Calculated properties

TiAl4, (001) film, about 10 Å thick ({310} on the underlying cubic axes), with Ga for the outermost Al; DFT (PBE); density of states within about 0.2 eV of the Fermi energy: 0.645 states/eV per atom
NbWMo (P3m1); DFT (r2SCAN); density of states within about 0.2 eV of the Fermi energy: 0.457 states/eV per atom; ⟨v<sub>F</sub>⟩: 8.014 10⁵ m/s
InGaSbBi (R3m); DFT (PBEsol); density of states within about 0.2 eV of the Fermi energy: 0.105 states/eV per atom; arithmetic mean of the Voigt and Reuss shear moduli: 19.20 GPa; isotropic Young's modulus in the Voigt–Reuss–Hill (VRH) scheme: 49.95 GPa; stiffness matrix element C11: 68.13 GPa; stiffness matrix element C12: 29.22 GPa; stiffness matrix element C13: 25.86 GPa
TiZn, (110) film, about 9 Å thick, with Pd for the outermost Zn; DFT (PBE); density of states within about 0.2 eV of the Fermi energy: 0.904 states/eV per atom
PtNiSi<sub>2</sub> (Pmc2<sub>1</sub>), (110) slab, 9.0 Å thick film; DFT (PBE); density of states within about 0.2 eV of the Fermi energy: 0.384 states/eV per atom
V<sub>3</sub>Mn (Cmmm), (010) slab, 4.2 Å thick film; DFT (PBE) (remark: doubtful); density of states within about 0.2 eV of the Fermi energy: 1.817 states/eV per atom
FeB-type TiSi (Pnma), (100) surface, 16.3 Å film; DFT (PBEsol); density of states within about 0.2 eV of the Fermi energy: 0.525 states/eV per atom
Ag2CoSn (P4/nmm), (100) surface, 6.1 Å film; DFT (PBE); density of states within about 0.2 eV of the Fermi energy: 0.878 states/eV per atom
pyrite-type IrO<sub>2</sub>, (001) slab, 7.3 Å thick film; DFT (PBEsol); density of states within about 0.2 eV of the Fermi energy: 0.712 states/eV per atom
ScRu, (110) film, about 9 Å thick, with Al for the outermost Sc; DFT (PBEsol); density of states within about 0.2 eV of the Fermi energy: 1.051 states/eV per atom
MnFeAl2 (P4/mmm), (110) surface, 6.1 Å film; DFT (PBEsol); density of states within about 0.2 eV of the Fermi energy: 1.126 states/eV per atom; spin polarization ratio near the Fermi energy: -51.91 %; largest single-site spin moment (m<sub>max</sub>): 2.798 μB
Pt<sub>2</sub>PBr (R3m); PBE+rVV10L; density of states within about 0.2 eV of the Fermi energy: 0.226 states/eV per atom; ⟨v<sub>F</sub>⟩: 3.589 10⁵ m/s